Fe$_7$Al(2 2 $\bar{1}$) surface (C2/m) by DFT-r2SCAN → work function 4.76 eV